DFT results

According to r²SCAN, As on Ga's site at the P core of the Lomer edge dislocation in cubic GaP (gallium phosphide) [F-43m] (Burgers vector 1/2⟨110⟩, line along ⟨110⟩, glide plane (001), core structure: 5/7 ring, one defect per 15.4 Å of line) (remark: the crystal between the cell's cores is strongly sheared) has a nearest-neighbour distance of As in the bulk, charge state +1 of 2.44 Å, a net charge on the arsenic atom from Löwdin population analysis, for the bulk defect with total charge +1 of 0.32 e and a Hirshfeld μ(As), bulk site, charge state +1 of 0.10 Bohr magnetons.